DFT results

P-4m2 AlGaAs2(100) [zincblende (110)] on R3m BaTiO3(11-20) by r²SCAN+rVV10 → separation work 1.66 J/m², shortest nearest-neighbour distance across the interface 1.81 Å, interface dipole potential step ΔV 1.88 eV
zirconium nitride (100)/fcc cobalt(100) interface by r²SCAN+rVV10 → separation work 2.49 J/m², shortest nearest-neighbour distance across the interface 2.17 Å, contact potential difference Φ(ZrN) − Φ(Co) -2.37 eV
R-3m SrSn2As2(0001) on Pm-3m FeRh(110), fit 2 by r²SCAN+rVV10 → separation work 1.63 J/m², shortest nearest-neighbour distance across the interface 2.57 Å, contact potential difference Φ(SrSn2As2) − Φ(FeRh) -1.09 eV
t-HfO2(100)/hafnium silicate (101) interface by r²SCAN+rVV10 → separation work 2.61 J/m², shortest nearest-neighbour distance across the interface 2.01 Å, interface dipole potential step ΔV 0.194 eV